First-principles data

the reaction MoO2I2(g) + 2 SiH4(g) → Mo(s) + 2 SiO(g) + 3 H2(g) + 2 HI(g) by optB88-vdW//rev-vdW-DF2 (remark: this method missed its lab check, putting depositions too far uphill) => ΔE_rxn (electronic) 3.36 eV, Gibbs free energy change at 200 °C for gaseous reactants and products each at 1 bar 0.72 eV, Gibbs free energy change at 300 °C for gaseous reactants and products each at 1 bar 0.22 eV, Gibbs free energy change at 400 °C for gaseous reactants and products each at 1 bar -0.29 eV
the reaction Ti(CH3)Cl3(g) + 3 Al(CH3)3(g) → Al3Ti(s) + 7/2 C2H6(g) + 3 CH3Cl(g) by r²SCAN+rVV10//rev-vdW-DF2 (remark: this method missed its lab check, putting depositions too far uphill) => ΔE_rxn (electronic) 0.49 eV, Gibbs free energy change at 200 °C for gaseous reactants and products each at 1 bar 0.49 eV, Gibbs free energy change at 300 °C for gaseous reactants and products each at 1 bar 0.42 eV, Gibbs free energy change at 400 °C for gaseous reactants and products each at 1 bar 0.37 eV
reaction Rh(acac)(CO)2(g) → Rh(s) + CH2CO(g) + C2H2(g) + 3 CO(g) + 3/2 H2(g), acac: acetylacetonate by r²SCAN+rVV10//rev-vdW-DF2 (remark: this method missed its lab check, putting depositions too far uphill) => ΔE_rxn (electronic) 7.43 eV, Gibbs free energy change at 200 °C for gaseous reactants and products each at 1 bar 2.88 eV, Gibbs free energy change at 300 °C for gaseous reactants and products each at 1 bar 2.07 eV, Gibbs free energy change at 400 °C for gaseous reactants and products each at 1 bar 1.27 eV
the reaction RuOF4(g) + 3 CO(g) → Ru(s) + 2 CF2O(g) + CO2(g) by r²SCAN+rVV10//rev-vdW-DF2 (remark: this method missed its lab check, putting depositions too far uphill) => ΔE_rxn (electronic) -5.76 eV, Gibbs free energy change at 200 °C for gaseous reactants and products each at 1 bar -4.68 eV, Gibbs free energy change at 300 °C for gaseous reactants and products each at 1 bar -4.49 eV, Gibbs free energy change at 400 °C for gaseous reactants and products each at 1 bar -4.30 eV
the reaction TiCpCl3(g) + 7/4 Si2H6(g) → TiSi2(s) + 3/2 SiCl2(g) + 5/2 C2H4(g) + 11/4 H2(g) by optB88-vdW//rev-vdW-DF2 (remark: this method missed its lab check, putting depositions too far uphill) => ΔE_rxn (electronic) 2.59 eV, Gibbs free energy change at 200 °C for gaseous reactants and products each at 1 bar 0.17 eV, Gibbs free energy change at 300 °C for gaseous reactants and products each at 1 bar -0.34 eV, Gibbs free energy change at 400 °C for gaseous reactants and products each at 1 bar -0.85 eV
the reaction Ir(C2H4)2(acac)(g) + 1/2 chd(g) → Ir(s) + Hacac(g) + 1/2 C6H6(g) + 2 C2H4(g), Hacac: acetylacetone (enol), acac: acetylacetonate, chd: 1,3-cyclohexadiene by optB88-vdW//rev-vdW-DF2 (remark: this method missed its lab check, putting depositions too far uphill) => ΔE_rxn (electronic) -0.50 eV, Gibbs free energy change at 200 °C for gaseous reactants and products each at 1 bar -2.17 eV, Gibbs free energy change at 300 °C for gaseous reactants and products each at 1 bar -2.48 eV, Gibbs free energy change at 400 °C for gaseous reactants and products each at 1 bar -2.79 eV
the reaction Sc(acac)3(g) + 3 [Al(CH3)2Cl]2(g) → Al3Sc(s) + 3 Al(acac)Cl2(g) + 4 CH3CCH(g) + 10 H2(g), acac: acetylacetonate by RPBE//rev-vdW-DF2 (remark: this method missed its lab check, putting depositions too far uphill) => ΔE_rxn (electronic) 13.09 eV, Gibbs free energy change at 200 °C for gaseous reactants and products each at 1 bar 3.88 eV, Gibbs free energy change at 300 °C for gaseous reactants and products each at 1 bar 2.35 eV, Gibbs free energy change at 400 °C for gaseous reactants and products each at 1 bar 0.81 eV
reaction NiCp2(g) + 6 SiH2Cl2(g) → NiSi2(s) + 2 CpH(g) + 4 SiHCl3(g) + 3 H2(g) by rev-vdW-DF2 (remark: this method missed its lab check, putting depositions too far uphill) => ΔE_rxn (electronic) -2.48 eV, Gibbs free energy change at 200 °C for gaseous reactants and products each at 1 bar -3.29 eV, Gibbs free energy change at 300 °C for gaseous reactants and products each at 1 bar -3.46 eV, Gibbs free energy change at 400 °C for gaseous reactants and products each at 1 bar -3.62 eV
reaction Pt(acac)2(g) + 1/3 Si3H8(g) → PtSi(s) + 2 CH3C(O)CHCCH2(g) + 1/3 H2(g) + 2 H2O(g), acac: acetylacetonate by optB88-vdW//rev-vdW-DF2 (remark: this method missed its lab check, putting depositions too far uphill) => ΔE_rxn (electronic) 0.96 eV, Gibbs free energy change at 200 °C for gaseous reactants and products each at 1 bar -1.63 eV, Gibbs free energy change at 300 °C for gaseous reactants and products each at 1 bar -2.14 eV, Gibbs free energy change at 400 °C for gaseous reactants and products each at 1 bar -2.64 eV
reaction 3 Ir(C2H4)2Cp(g) + 5/3 Si3H8(g) → Ir3Si5(s) + 3 CpH(g) + 6 C2H4(g) + 31/6 H2(g) by r²SCAN+rVV10//rev-vdW-DF2 (remark: this method missed its lab check, putting depositions too far uphill) => ΔE_rxn (electronic) -6.30 eV, Gibbs free energy change at 200 °C for gaseous reactants and products each at 1 bar -12.40 eV, Gibbs free energy change at 300 °C for gaseous reactants and products each at 1 bar -13.59 eV, Gibbs free energy change at 400 °C for gaseous reactants and products each at 1 bar -14.76 eV
reaction Mo((CH3)3CN)2(N(CH3)2)2(g) + 2 SiH3N(CH3)2(g) → MoSi2(s) + 2 CH3C(CH2)CH3(g) + 4 CH3NCH2(g) + 6 H2(g) + N2(g) by optB88-vdW//rev-vdW-DF2 (remark: this method missed its lab check, putting depositions too far uphill) => ΔE_rxn (electronic) 5.62 eV, Gibbs free energy change at 200 °C for gaseous reactants and products each at 1 bar -2.06 eV, Gibbs free energy change at 300 °C for gaseous reactants and products each at 1 bar -3.41 eV, Gibbs free energy change at 400 °C for gaseous reactants and products each at 1 bar -4.76 eV
reaction 2 [Al(N(CH3)2)3]2(g) + TiI4(g) → TiAl2(s) + 2 Al(N(CH3)2)I2(g) + 10 CH3NCH2(g) + 5 H2(g) by r²SCAN+rVV10//rev-vdW-DF2 (remark: this method missed its lab check, putting depositions too far uphill) => ΔE_rxn (electronic) 19.22 eV, Gibbs free energy change at 200 °C for gaseous reactants and products each at 1 bar 6.70 eV, Gibbs free energy change at 300 °C for gaseous reactants and products each at 1 bar 4.49 eV, Gibbs free energy change at 400 °C for gaseous reactants and products each at 1 bar 2.27 eV